First-principles data

Calculations on neutral lanthanum on the zinc site in La₅ZnPb₃ (space group P6₃/mcm) (36-atom supercell, referenced to the pure elements) with r2SCAN yield a formation energy E_f of 1.06 eV.
With r2SCAN, we obtain for a (001)-oriented RuNiGeSi surface (space group P2₁) (d_slab = 4.6 Å) a calculated VBM–CBM gap of 0.00 eV.